HSE06 on r²SCAN geometries run on In2O3 in the amorphous phase, In atom (neighbours O at 2.06, 2.10, 2.16, 2.16 and 2.31 Å; nearest metal In at 3.13 Å; 2.87 Å from the defect) at interstitial H (charge +1; as a hydroxyl; nearest metals In at 2.6 Å, In at 2.7 Å, In at 2.8 Å, In at 2.9 Å and In at 2.9 Å) (remark: such values missed their lab check, which had only other elements; a learned potential made the glass) finished: ¹¹⁵In NMR quadrupolar coupling parameter C_Q = -329 MHz, η (EFG) = 0.52
HSE06 on r²SCAN geometries run on amorphous 2:1:2 indium-gallium-zinc oxide, In atom (bonded to 6 O at 2.06 to 2.53 Å), defect-free, quenched sample 5 (remark: such values missed their lab check, which had only other elements; a learned potential made the glass) finished: ¹¹⁵In NMR quadrupolar coupling parameter C_Q = -205 MHz
LAK on r²SCAN geometries run on amorphous In-Zn-O with In:Zn = 1:1, In atom (bonded to 5 O; 3.61 Å from the defect) at interstitial H (charge -1; as H on metal; nearest metals Zn at 1.6 Å, Zn at 1.6 Å, In at 2.9 Å, In at 2.9 Å and In at 3.2 Å) (remark: such values missed their lab check, which had only other elements; a learned potential made the glass; usually not the lowest form at this charge; includes a lasting rearrangement of the glass) finished: ¹¹⁵In NMR quadrupolar coupling parameter C_Q = 190 MHz
r2SCAN run on amorphous 3:2:1 indium-gallium-zinc oxide, In atom (bonded to 6 O; 3.96 Å from the defect) at an O vacancy holding one H (charge +1; as H on metal; the missing O was bonded to 2 In, 1 Ga and 1 Zn; nearest metals Ga at 1.9 Å, Zn at 2.1 Å, In at 2.3 Å, In at 2.7 Å and In at 3.2 Å) (remark: such values missed their lab check, which had only other elements; a learned potential made the glass) finished: ¹¹⁵In NMR quadrupolar coupling parameter C_Q = -161 MHz, η (EFG) = 0.39
r2SCAN run on amorphous In-Ga-O with In:Ga = 2:1, In atom (bonded to 6 O; to 7 O without the defect; 2.41 Å from the defect) at an O vacancy (charge +2; the missing O was bonded to 4 In; nearest metals In at 2.1 Å, In at 2.2 Å, In at 2.4 Å, In at 2.7 Å and In at 3.2 Å) (remark: such values missed their lab check, which had only other elements; a learned potential made the glass) finished: ¹¹⁵In NMR quadrupolar coupling parameter C_Q = -176 MHz, η (EFG) = 0.52
HSE06 on r²SCAN geometries run on amorphous In-Zn-O with In:Zn = 5:1, In atom (bonded to 5 O at 2.06 to 2.21 Å) (the lower in coupling of 2 such), defect-free, quenched sample 6 (remark: such values missed their lab check, which had only other elements; a learned potential made the glass) finished: ¹¹⁵In NMR quadrupolar coupling parameter C_Q = -221 MHz
LAK on r²SCAN geometries run on amorphous 3:1:1 indium-gallium-zinc oxide, In atom (neighbours O at 2.07, 2.07, 2.11, 2.19 and 2.22 Å; nearest metal Zn at 3.06 Å; 2.64 Å from the defect) at interstitial H (charge +1; as a hydroxyl; nearest metals In at 2.6 Å, Ga at 2.7 Å, In at 2.7 Å, In at 2.8 Å and In at 2.8 Å) (remark: such values missed their lab check, which had only other elements; a learned potential made the glass) finished: ¹¹⁵In NMR quadrupolar coupling parameter C_Q = -178 MHz, η (EFG) = 0.22
LAK on r²SCAN geometries run on amorphous 2:1:3 indium-gallium-zinc oxide, In atom (bonded to 5 O; 2.79 Å from the defect) at interstitial H (charge +1; as a hydroxyl; nearest metals Zn at 2.4 Å, Zn at 2.5 Å, In at 2.5 Å, Ga at 2.7 Å and In at 2.7 Å) (remark: such values missed their lab check, which had only other elements; a learned potential made the glass; includes a lasting rearrangement of the glass) finished: ¹¹⁵In NMR quadrupolar coupling parameter C_Q = -216 MHz
r2SCAN run on amorphous In-Zn-O with In:Zn = 2:1, In atom (bonded to 5 O; 2.96 Å from the defect) at an O vacancy (charge 0; the missing O was bonded to 3 In and 1 Zn; nearest metals In at 2.0 Å, In at 2.1 Å, In at 2.5 Å, Zn at 2.8 Å and In at 3.0 Å) (remark: such values missed their lab check, which had only other elements; a learned potential made the glass; it may ionize in a larger cell) finished: ¹¹⁵In NMR quadrupolar coupling parameter C_Q = -212 MHz, η (EFG) = 0.34
r2SCAN run on amorphous 2:3:1 indium-gallium-zinc oxide, In atom (bonded to 6 O at 2.01 to 2.37 Å), defect-free, quenched sample 6 (remark: such values missed their lab check, which had only other elements; a learned potential made the glass) finished: ¹¹⁵In NMR quadrupolar coupling parameter C_Q = -310 MHz, η (EFG) = 0.58
r2SCAN run on amorphous In-Ga-Zn oxide (In:Ga:Zn = 10:1:1), In atom (bonded to 6 O at 2.13 to 2.24 Å), defect-free, quenched sample 5 (remark: such values missed their lab check, which had only other elements; a learned potential made the glass) finished: ¹¹⁵In NMR quadrupolar coupling parameter C_Q = 97 MHz, η (EFG) = 0.76
HSE06 on r²SCAN geometries run on amorphous In-Ga-Zn oxide (In:Ga:Zn = 4:1:1), In atom (bonded to 5 O; 2.26 Å from the defect) at an O vacancy holding one H (charge +1; as H on metal; the missing O was bonded to 4 In; nearest metals In at 2.1 Å, In at 2.2 Å, In at 2.3 Å, In at 2.8 Å and In at 3.8 Å) (remark: such values missed their lab check, which had only other elements; a learned potential made the glass) finished: ¹¹⁵In NMR quadrupolar coupling parameter C_Q = 264 MHz
HSE06 on r²SCAN geometries run on amorphous In-Ga-O with In:Ga = 1:2, In atom (bonded to 6 O; 3.19 Å from the defect) at an O vacancy holding one H (charge +1; as H on metal; the missing O was bonded to 1 In and 2 Ga; nearest metals Ga at 1.9 Å, In at 2.3 Å, Ga at 2.5 Å, Ga at 2.8 Å and Ga at 3.5 Å) (remark: such values missed their lab check, which had only other elements; a learned potential made the glass) finished: ¹¹⁵In NMR quadrupolar coupling parameter C_Q = -239 MHz
LAK on r²SCAN geometries run on amorphous 3:1:2 indium-gallium-zinc oxide, In atom (bonded to 5 O; to 6 O without the defect; 2.26 Å from the defect) at an O vacancy (charge 0; the missing O was bonded to 3 In and 1 Ga; nearest metals In at 1.9 Å, In at 2.1 Å, In at 2.3 Å, Ga at 2.9 Å and Zn at 3.3 Å) (remark: such values missed their lab check, which had only other elements; a learned potential made the glass) finished: ¹¹⁵In NMR quadrupolar coupling parameter C_Q = -168 MHz
LAK on r²SCAN geometries run on amorphous In-Ga-O with In:Ga = 3:1, In atom (bonded to 6 O; 2.92 Å from the defect) at interstitial H (charge +1; as a hydroxyl; nearest metals In at 2.7 Å, In at 2.7 Å, In at 2.8 Å, In at 2.9 Å and In at 3.0 Å) (remark: such values missed their lab check, which had only other elements; a learned potential made the glass; includes a lasting rearrangement of the glass) finished: ¹¹⁵In NMR quadrupolar coupling parameter C_Q = 243 MHz
HSE06 on r²SCAN geometries run on amorphous 1:4:1 indium-gallium-zinc oxide, In atom (bonded to 5 O at 2.11 to 2.22 Å), defect-free, quenched sample 7 (remark: such values missed their lab check, which had only other elements; a learned potential made the glass) finished: ¹¹⁵In NMR quadrupolar coupling parameter C_Q = 279 MHz
r2SCAN run on amorphous In-Zn oxide (In:Zn = 1:2), In atom (bonded to 4 O; to 5 O without the defect; 2.75 Å from the defect) at an O vacancy holding one H (charge +1; as H on metal; the missing O was bonded to 2 In and 2 Zn; nearest metals Zn at 1.9 Å, In at 2.3 Å, Zn at 2.6 Å, In at 2.7 Å and Zn at 3.1 Å) (remark: such values missed their lab check, which had only other elements; a learned potential made the glass) finished: ¹¹⁵In NMR quadrupolar coupling parameter C_Q = -106 MHz, η (EFG) = 0.59
LAK on r²SCAN geometries run on amorphous 5:1:3 indium-gallium-zinc oxide, In atom (bonded to 5 O; 3.90 Å from the defect) at an O vacancy holding two H (charge +2; as one H on metal and a hydroxyl; the missing O was bonded to 2 In and 2 Zn; nearest metals In at 1.9 Å, Zn at 2.1 Å, Zn at 2.2 Å, In at 2.6 Å and Zn at 3.7 Å) (remark: such values missed their lab check, which had only other elements; a learned potential made the glass) finished: ¹¹⁵In NMR quadrupolar coupling parameter C_Q = 284 MHz
r2SCAN run on amorphous In-Ga oxide (In:Ga = 1:1), In atom (bonded to 5 O; 3.10 Å from the defect) at an O vacancy holding one H (charge -1; as H on metal; the missing O was bonded to 3 In and 1 Ga; nearest metals Ga at 1.9 Å, In at 2.4 Å, In at 2.6 Å, In at 2.7 Å and In at 3.1 Å) (remark: such values missed their lab check, which had only other elements; a learned potential made the glass; it may ionize in a larger cell; metals trap two of the electrons, and in HSE06 such forms are almost never as stable as charge +1; includes a lasting rearrangement of the glass) finished: ¹¹⁵In NMR quadrupolar coupling parameter C_Q = 289 MHz, η (EFG) = 0.62